Q: What does harmonic transition-state theory on optB88-vdW//rev-vdW-DF2 give for *CH₃CH₂CH₂C → *CH₃CH₂CHC + *H over Ru(101̄1) (remark: the same calculation in rev-vdW-DF2 missed its lab check on barriers)?
A: The 200 °C forward rate constant, log10(k/s⁻¹) is 8.1, the 300 °C forward rate constant, log10(k/s⁻¹) is 9.0, the 400 °C forward rate constant, log10(k/s⁻¹) is 9.7 and the lg(k_rev/s⁻¹) at 300 °C, site-normalised, unit coverages is 7.8.

Q: What does harmonic transition-state theory on r2SCAN+rVV10//rev-vdW-DF2 give for the reaction Mo(acac)* + H* → Mo* + Hacac* on Mo(321) (Hacac: acetylacetone (enol), acac: acetylacetonate) (remark: the same calculation in rev-vdW-DF2 missed its lab check on barriers; a much lower path may exist; only an estimate, as no saddle converged)?
A: The log10 k_fwd (s⁻¹ per site, unit coverages) at 200 °C is -17.7, the log10 k_fwd (s⁻¹ per site, unit coverages) at 300 °C is -12.0, the log10 k_fwd (s⁻¹ per site, unit coverages) at 400 °C is -8.1 and the lg(k_rev/s⁻¹) at 300 °C, site-normalised, unit coverages is 1.3.